Compound  Symmetry  Theory  Volume V from ML-potential-only geometry optimization [Å^3/atom]  Energy of formation from structural optimisation using only a machine-learning force field [eV per atom]  Energy above hull after MLIP-only relaxation [meV per atom]
monoclinic K4NiSn4  C2/c  a learned potential, which relaxed it where DFT didn't  33.25  -0.249  57